Computed values

compound  space group  theory  atomic volume [Å^3/atom]
MoNb  Cmmm, #65  r²SCAN  16.7